Calculated properties

thermal ALD of NiSi on Ni/Si-terminated NiSi(111) from NiCp2, then Si2H6, doses: 10 Pa for 2 s then 100 Pa for 10 s, with 5 s purges by a mean-field microkinetic model on optB88-vdW//rev-vdW-DF2 (worse than guessing on published processes) (remark: this model missed its lab check; the model has no sink for the precursor's carbon, so any that stays limits growth; no growth of NiSi, with solid SiC favoured; that may be false, as this functional puts deposition too far uphill) => net Ni gain per ALD cycle at a substrate temperature of 400 °C 0.00 atoms/nm², net Si gain per ALD cycle at a substrate temperature of 400 °C 0.00 atoms/nm²
thermal atomic layer deposition of NiSi2 from Ni(CH2CHCH2)2 followed by Si3H8 on the Si-terminated NiSi2(111) surface, doses: 10 Pa for 2 s then 100 Pa for 10 s, with 5 s purges by a mean-field microkinetic model on rev-vdW-DF2 (worse than guessing on published processes) (remark: this model missed its lab check; growth from the precursor alone may be false; the model has no sink for the precursor's carbon, so any that stays limits growth; saturation is unsure, as dense layers rebuild the surface; unlimited, CVD-like growth from an endless supply of gas, with solid C favoured; the amount may depend on the film's assumed reach) => net Ni gain per ALD cycle at a substrate temperature of 200 °C 47 atoms/nm², net Si gain per ALD cycle at a substrate temperature of 200 °C 94 atoms/nm², net Ni gain per ALD cycle at a substrate temperature of 300 °C 75 atoms/nm², net Si gain per ALD cycle at a substrate temperature of 300 °C 150 atoms/nm²
thermal ALD of Ni2Si on Ni-terminated δ-Ni2Si(100) (axes b < a < c) from NiCp(NO), then SiH4, then H2, doses: 10 Pa for 2 s then 100 Pa for 10 s then 100 Pa for 10 s, with 5 s purges by a mean-field microkinetic model on r²SCAN+rVV10//rev-vdW-DF2 (worse than guessing on published processes) (remark: this model missed its lab check; the precursor already loosens a ligand as it lands; the model has no sink for the precursor's carbon, so any that stays limits growth; saturation is unsure, as dense layers rebuild the surface; self-limited growth, off the film's composition, with solid SiC favoured) => net Ni gain per ALD cycle at a substrate temperature of 200 °C 7.4 atoms/nm², net Si gain per ALD cycle at a substrate temperature of 200 °C 15 atoms/nm², net Ni gain per ALD cycle at a substrate temperature of 300 °C 7.0 atoms/nm², net Si gain per ALD cycle at a substrate temperature of 300 °C 14 atoms/nm²